Task: estimate the ωB97M-V/SMD//B3LYP-D4 result for cleavage of the Si–O bond of Si(CH<sub>3</sub>)<sub>2</sub>(OH)–OSi(OH)<sub>3</sub> in water by HO<sub>2</sub>⁻ acting without breaking its own O–O bond (cluster model of a low-k organosilicate dielectric) (3 further explicit waters, etchant at 1 mol/L, associative path) (remark: this method missed its lab check).
Answer: electronic part (gas phase) of the Gibbs activation barrier at 25 °C 71.8 kJ mol⁻¹, implicit solvation term in ΔG‡ (25 °C) -1.4 kJ mol⁻¹, ΔZPE term of the free-energy barrier ΔG‡ at 25 °C -6.0 kJ mol⁻¹, thermal enthalpy contribution to the Gibbs free energy of activation at 25 °C 2.1 kJ mol⁻¹ and entropic contribution (−TΔS‡) to the Gibbs free energy of activation at 25 °C -4.6 kJ mol⁻¹

Task: estimate the ωB97M-V/SMD//B3LYP-D4 result for the aqueous cleavage of the Ge-Si bond of GeH2-Si on an edge of a ten-atom cage cut from silicon and capped with H, as on a (100) face, with Si elsewhere (a cluster model of SiGe) by HF2⁻ (3 further explicit waters, etchant at 1 mol/L, direct path with no adduct) (remark: this method missed its lab check; ωB97M-V's barriers for Ge and SiGe are far above those from measured etch rates).
Answer: electronic part (gas phase) of the Gibbs activation barrier at 25 °C 44.5 kJ mol⁻¹, implicit solvation term in ΔG‡ (25 °C) 71.5 kJ mol⁻¹, ΔZPE term of the free-energy barrier ΔG‡ at 25 °C -9.0 kJ mol⁻¹, thermal enthalpy contribution to the Gibbs free energy of activation at 25 °C 5.6 kJ mol⁻¹ and entropic contribution (−TΔS‡) to the Gibbs free energy of activation at 25 °C 42.8 kJ mol⁻¹

Q: What does ωB97M-V/SMD//B3LYP-D4 give for the aqueous cleavage of the Si-C bond of SiF3-CH2Si(OH)3 (a cluster model of SiC or SiCO) by HF (3 further explicit waters, etchant at 1 mol/L, associative path) (remark: this method missed its lab check)?
A: The electronic part (gas phase) of the Gibbs activation barrier at 25 °C is 159.3 kJ mol⁻¹, the implicit solvation term in ΔG‡ (25 °C) is -80.8 kJ mol⁻¹, the ΔZPE term of the free-energy barrier ΔG‡ at 25 °C is 1.6 kJ mol⁻¹, the thermal enthalpy contribution to the Gibbs free energy of activation at 25 °C is -0.8 kJ mol⁻¹ and the entropic contribution (−TΔS‡) to the Gibbs free energy of activation at 25 °C is 55.1 kJ mol⁻¹.

Task: estimate the ωB97M-V/SMD//B3LYP-D4 result for the breaking of the Si-O bond in Si(OH)<sub>3</sub>-OH with HF<sub>2</sub>⁻ as the aqueous etching species (4 further explicit waters, etchant at 1 mol/L, associative path) (remark: this method missed its lab check).
Answer: electronic part (gas phase) of the Gibbs activation barrier at 25 °C -83.2 kJ mol⁻¹, implicit solvation term in ΔG‡ (25 °C) 62.9 kJ mol⁻¹, ΔZPE term of the free-energy barrier ΔG‡ at 25 °C 14.4 kJ mol⁻¹, thermal enthalpy contribution to the Gibbs free energy of activation at 25 °C -3.7 kJ mol⁻¹ and entropic contribution (−TΔS‡) to the Gibbs free energy of activation at 25 °C 58.3 kJ mol⁻¹

Q: What does ωB97M-V/SMD//B3LYP-D4 give for aqueous H<sub>2</sub>O<sub>2</sub> with NH<sub>3</sub> oxidizing the Ge-Ge bond of the germanium model cluster Ge(OH)<sub>3</sub>-GeH<sub>3</sub> (3 further explicit waters, etchant at 1 mol/L, its parts already together, multistep oxidation) (remark: this method missed its lab check; probably too high, as this functional overestimates saddles with a long O-O bond; ωB97M-V's barriers for Ge and SiGe are far above those from measured etch rates)?
A: The electronic part (gas phase) of the Gibbs activation barrier at 25 °C is 7.2 kJ mol⁻¹, the implicit solvation term in ΔG‡ (25 °C) is 26.3 kJ mol⁻¹, the ΔZPE term of the free-energy barrier ΔG‡ at 25 °C is 10.4 kJ mol⁻¹, the thermal enthalpy contribution to the Gibbs free energy of activation at 25 °C is -3.1 kJ mol⁻¹ and the entropic contribution (−TΔS‡) to the Gibbs free energy of activation at 25 °C is 64.2 kJ mol⁻¹.

Q: What does ωB97M-V/SMD//B3LYP-D4 give for aqueous NH<sub>2</sub>O⁻ cleavage of edge-site Si(OH)-H (Si-H bond) on a 10-atom Si cage with H capping as on a (100) face, a cluster model of silicon (3 further explicit waters, etchant at 1 mol/L, associative path) (remark: this method missed its lab check)?
A: The electronic part (gas phase) of the Gibbs activation barrier at 25 °C is 58.7 kJ mol⁻¹, the implicit solvation term in ΔG‡ (25 °C) is 6.4 kJ mol⁻¹, the ΔZPE term of the free-energy barrier ΔG‡ at 25 °C is -18.3 kJ mol⁻¹, the thermal enthalpy contribution to the Gibbs free energy of activation at 25 °C is -1.4 kJ mol⁻¹ and the entropic contribution (−TΔS‡) to the Gibbs free energy of activation at 25 °C is 6.8 kJ mol⁻¹.

Task: estimate the ωB97M-V/SMD//B3LYP-D4 result for the Si(SiH<sub>3</sub>)(OH)<sub>2</sub>-H + CH3COOOH + HF reaction in water oxidizing the Si-H bond (silicon cluster model) (3 further explicit waters, etchant at 1 mol/L, its parts already together, multistep oxidation) (remark: this method missed its lab check).
Answer: electronic part (gas phase) of the Gibbs activation barrier at 25 °C 53.0 kJ mol⁻¹, implicit solvation term in ΔG‡ (25 °C) -12.1 kJ mol⁻¹, ΔZPE term of the free-energy barrier ΔG‡ at 25 °C 5.1 kJ mol⁻¹, thermal enthalpy contribution to the Gibbs free energy of activation at 25 °C -2.6 kJ mol⁻¹ and entropic contribution (−TΔS‡) to the Gibbs free energy of activation at 25 °C 59.2 kJ mol⁻¹

Q: What does ωB97M-V/SMD//B3LYP-D4 give for Al-N bond breaking by H3PO4(aq) in AlN modeled as an AlCl2(H2O)-NHAl(OH)2(H2O) cluster (3 further explicit waters, etchant at 1 mol/L, a path on which the metal first binds the new group) (remark: this method missed its lab check; the metal has fewer neighbors than in many solids, so may react far more easily than its film; the metal may hold too few waters; ωB97M-V's barriers on metals are below measured ones; forms with a further bridge, which can be much lower, were left out)?
A: The electronic part (gas phase) of the Gibbs activation barrier at 25 °C is 169.8 kJ mol⁻¹, the implicit solvation term in ΔG‡ (25 °C) is -97.3 kJ mol⁻¹, the ΔZPE term of the free-energy barrier ΔG‡ at 25 °C is -8.6 kJ mol⁻¹, the thermal enthalpy contribution to the Gibbs free energy of activation at 25 °C is 1.3 kJ mol⁻¹ and the entropic contribution (−TΔS‡) to the Gibbs free energy of activation at 25 °C is -6.2 kJ mol⁻¹.

Q: What does ωB97M-V/SMD//B3LYP-D4 give for the aqueous cleavage of the Si-N bond of Si(NH2)F2-NHSiH3 (a cluster model of silicon nitride) by HF with H3PO4 (3 further explicit waters, etchant at 1 mol/L, its parts already together, associative path) (remark: this method missed its lab check; probably overstates the barrier, as another protonated group would leave first; ωB97M-V's Si-N barriers are far below those from measured etch rates)?
A: The electronic part (gas phase) of the Gibbs activation barrier at 25 °C is 118.4 kJ mol⁻¹, the implicit solvation term in ΔG‡ (25 °C) is -25.7 kJ mol⁻¹, the ΔZPE term of the free-energy barrier ΔG‡ at 25 °C is -3.8 kJ mol⁻¹, the thermal enthalpy contribution to the Gibbs free energy of activation at 25 °C is 0.6 kJ mol⁻¹ and the entropic contribution (−TΔS‡) to the Gibbs free energy of activation at 25 °C is -3.0 kJ mol⁻¹.

Task: estimate the ωB97M-V/SMD//B3LYP-D4 result for Si-Si bond scission by HF(aq) in SiF<sub>3</sub>-Si(SiH<sub>3</sub>)(GeH<sub>3</sub>)<sub>2</sub> (a molecular model of SiGe) (3 further explicit waters, etchant at 1 mol/L, associative path) (remark: this method missed its lab check; B3LYP-D4 and ωB97M-V disagree, so the saddle may be misplaced; a lower path may exist).
Answer: electronic part (gas phase) of the Gibbs activation barrier at 25 °C 74.9 kJ mol⁻¹, implicit solvation term in ΔG‡ (25 °C) -44.6 kJ mol⁻¹, ΔZPE term of the free-energy barrier ΔG‡ at 25 °C 4.0 kJ mol⁻¹, thermal enthalpy contribution to the Gibbs free energy of activation at 25 °C 1.8 kJ mol⁻¹ and entropic contribution (−TΔS‡) to the Gibbs free energy of activation at 25 °C 47.3 kJ mol⁻¹

Q: What does ωB97M-V/SMD//B3LYP-D4 give for bond-breaking attack by two HF on the Si–C bond of the low-k SiOCH model cluster Si(OH)<sub>2</sub>F–CH<sub>3</sub> in water (3 further explicit waters, etchant at 1 mol/L, its parts already together, associative path) (remark: this method missed its lab check; B3LYP-D4 and ωB97M-V disagree, so the saddle may be misplaced)?
A: The electronic part (gas phase) of the Gibbs activation barrier at 25 °C is 88.7 kJ mol⁻¹, the implicit solvation term in ΔG‡ (25 °C) is -9.0 kJ mol⁻¹, the ΔZPE term of the free-energy barrier ΔG‡ at 25 °C is 5.4 kJ mol⁻¹, the thermal enthalpy contribution to the Gibbs free energy of activation at 25 °C is 0.5 kJ mol⁻¹ and the entropic contribution (−TΔS‡) to the Gibbs free energy of activation at 25 °C is 52.5 kJ mol⁻¹.

Task: estimate the ωB97M-V/SMD//B3LYP-D4 result for the aqueous oxidation of the Ge-Si bond of Ge(OH)-Si at a corner of a ten-atom cage cut from silicon and capped with H, as on a (111) face, with Si elsewhere (a cluster model of SiGe) by HO2⁻ (3 further explicit waters, etchant at 1 mol/L, multistep oxidation) (remark: this method missed its lab check; ωB97M-V's barriers for Ge and SiGe are far above those from measured etch rates).
Answer: electronic part (gas phase) of the Gibbs activation barrier at 25 °C 31.8 kJ mol⁻¹, implicit solvation term in ΔG‡ (25 °C) -0.1 kJ mol⁻¹, ΔZPE term of the free-energy barrier ΔG‡ at 25 °C -3.6 kJ mol⁻¹, thermal enthalpy contribution to the Gibbs free energy of activation at 25 °C -1.1 kJ mol⁻¹ and entropic contribution (−TΔS‡) to the Gibbs free energy of activation at 25 °C 3.4 kJ mol⁻¹